O2SnSr [Pmmn, orthorhombic] by r²SCAN+rVV10 (remark: without LO-TO splitting) → highest zone-center phonon 691 cm-1
Ba2CuIO2 [P2_1/m, monoclinic] by r²SCAN+rVV10 (remark: without LO-TO splitting) → highest zone-center phonon 665 cm-1
Ca2O3V [P-3m1, trigonal] by r²SCAN+U (remark: without LO-TO splitting) → highest zone-center phonon 518 cm-1
Cr2La3N6 [I4/mmm, tetragonal] by r²SCAN (remark: has imaginary modes; without LO-TO splitting) → highest zone-center phonon 639 cm-1
YSiBO5 [P31] by r²SCAN (remark: without LO-TO splitting) → highest zone-center phonon 1165 cm-1
Gd2Si2O7 [C2/m] by r²SCAN (remark: without LO-TO splitting) → highest zone-center phonon 1064 cm-1
C5H12CdCl3N [Cc, monoclinic] by r²SCAN+rVV10 (remark: without LO-TO splitting) → highest zone-center phonon 3352 cm-1
NdBi2O4Br [P4/mmm] by r²SCAN (remark: without LO-TO splitting) → highest zone-center phonon 524 cm-1
MnO3Sc [P2_1/c, monoclinic] by r²SCAN+U (remark: without LO-TO splitting) → highest zone-center phonon 634 cm-1
CuZn2GaS4 [I-42m] by r²SCAN (remark: without LO-TO splitting) → highest zone-center phonon 354 cm-1
LaO6RhSb [P312, trigonal] by PBEsol+U (remark: without LO-TO splitting) → highest zone-center phonon 655 cm-1
CuMnSb [F-43m, cubic] by r²SCAN (remark: without LO-TO splitting) → highest zone-center phonon 194 cm-1
LiNb2O5 [Cmcm] by r²SCAN (remark: without LO-TO splitting) → highest zone-center phonon 769 cm-1
La2SnO5 [Pnma] by r²SCAN (remark: without LO-TO splitting) → highest zone-center phonon 700 cm-1
Al2Ge2O7 [P21/c] by r²SCAN (remark: without LO-TO splitting) → highest zone-center phonon 1079 cm-1
AgAuS [P21/m] by r²SCAN+rVV10 (remark: has imaginary modes; without LO-TO splitting) → highest zone-center phonon 322 cm-1
KF·2H2O [Pmc21] by r²SCAN+rVV10 (remark: without LO-TO splitting) → highest zone-center phonon 3592 cm-1
cubic B7ClCu3O13 by r²SCAN (remark: has imaginary modes; without LO-TO splitting) → highest zone-center phonon 1260 cm-1
AlO4V [I-4, tetragonal] by r²SCAN (remark: without LO-TO splitting) → highest zone-center phonon 1043 cm-1
pyrite-type GeN2 by r²SCAN (remark: without LO-TO splitting) → highest zone-center phonon 983 cm-1
CrCuGeS4 [Imma, orthorhombic] by r²SCAN (remark: without LO-TO splitting) → highest zone-center phonon 393 cm-1
ordered W0.75Mo0.25S2 [P-6m2, hexagonal] by r²SCAN+rVV10 (remark: without LO-TO splitting) → highest zone-center phonon 473 cm-1
Rb2MoS4 [Pnma] by r²SCAN+rVV10 (remark: without LO-TO splitting) → highest zone-center phonon 513 cm-1
perovskite-type BNdRh3 by r²SCAN (remark: without LO-TO splitting) → highest zone-center phonon 469 cm-1